DFT results

When FeTe2 (Pnnm) is measured, the formation enthalpy is -17.2 kcal/mol (298 K). Calculations on marcasite iron ditelluride (Pnnm) with PET-OMat-S (machine-learned potential) yield a ΔE_f of -0.18 eV atom⁻¹.
Calculations on V_{As}^0 (site 1 of 5) in ordered In0.8Al0.2As (Cm) (30-atom host supercell, chemical potentials taken from the elemental phases) with DFT-PBE yield an energy of formation of 3.20 eV.
Calculations on the (11-20) surface of Ge2SiC (P3m1) (7.0 Å film) with DFT-PBE yield an ionization potential of 4.63 eV.
Calculations on Ti2NBr (P-6m2) with MACE-MPA-0 (machine-learned potential) yield a ΔE_f of -0.86 eV atom⁻¹.
With PBE+D3(BJ), we obtain for a (11-20) slab of ordered CdS0.5Se0.5 (P3m1) (6.4 Å thick) an ionization potential of 5.94 eV.
With DFT-PBE, we obtain for Te_{P} in Re2Na2AsP (P4mm) ((001)-oriented, in-plane biaxial strain of +3%, 1 of 4 sites doped) a substitutional energy of 1.07 eV.
Calculations on a neutral S vacancy (site 2 of 4) in NbW3S8 (Pmm2) (24-atom cell, from the pure elements) with revPBE (remark: doubtful: it includes the strain energy of another functional's geometry) yield an energy of formation of 2.38 eV.
With DFT-PBE, we obtain for the (010) surface of InSc2BN4 (Cm) (8.6 Å film) (remark: doubtful: it includes the strain energy of another functional's geometry) a γ_surf of 0.60 J/m^2.
With DFT-r2SCAN, we obtain for InAl2As3 (P3m1) (remark: doubtful: it includes the strain energy of another functional's geometry) a ΔE_f of -0.52 eV atom⁻¹.
Calculations on Au_{Pt} in fluorite-type Ga2Pt (substituted fraction x = 1/8) with DFT-r2SCAN (remark: doubtful) yield an electronic density of states near the Fermi level (within about 0.4 eV) of 0.405 states/eV per atom.
With PBE+D3(BJ), we obtain for a sheet of NbSn2Se6 (C2/m) (1 layer) a cleaving energy of 0.42 J/m^2.
With DFT (LDA), we obtain for a (100) slab of tetragonal potassium hydrogen difluoride (8.4 Å thick) a CBM depth below vacuum of 1.70 eV.
With DFT-r2SCAN, we obtain for a (110) slab of PdCo (Pmmm) (8.5 Å thick) a work function of 4.91 eV.
With DFT (LDA), we obtain for ordered Zr0.5Ti0.5N (R-3m) an electronic density of states near the Fermi level (within about 0.4 eV) of 0.405 states/eV per atom.
With SevenNet-0 (machine-learned potential), we obtain for Ru2VY (P4/mmm) a Voigt–Reuss–Hill shear modulus of 32.73 GPa, a Young's modulus (Voigt–Reuss–Hill average) of 92.25 GPa, a single-crystal elastic constant C11 of 235.9 GPa, a single-crystal elastic constant C12 of 149.3 GPa, a single-crystal elastic constant C13 of 131.2 GPa and a single-crystal elastic constant C33 of 232.8 GPa.
Calculations on Sn substituting for Ga (site 1 of 3) in Ga3AlO6 (R3) (1 in 12) with DFT-PBEsol (remark: doubtful: it includes the strain energy of another functional's geometry) yield a substitutional energy of 2.53 eV.